Computed values

homogeneous gas reaction RuOF4 + HBr → Ru(OH)BrF4 (addition route) by ωB97X-D3(BJ) (remark: spin-contaminated) -> H···Br distance for the cleaved bond in the product 2.78 Å, H-Br Mayer BO (cleaved bond, product) 0.00, r_Ru–Br (new bond, product geometry) 2.52 Å, Mayer bond order (MBO) of the newly formed Ru–Br bond in the product 0.70, r_H–O (new bond, product geometry) 0.97 Å, Mayer bond order (MBO) of the newly formed H–O bond in the product 0.93
the reactant complex of the gas-phase protolysis ScBr3 + PH3 → Sc(PH2)Br2 + HBr, singlet by ωB97X-D3(BJ) -> r_H–Br (bond formed during the reaction) 4.03 Å, Mayer bond order for the hydrogen–bromine bond established in the course of the reaction 0.00
complex between the products MoH2(O)2 and HBr of the gas-phase MoH(O)2Br + H2 protolysis, singlet state by ωB97X-D3(BJ) -> r_H–Br (bond formed during the reaction) 1.43 Å, Mayer bond order for the hydrogen–bromine bond established in the course of the reaction 0.95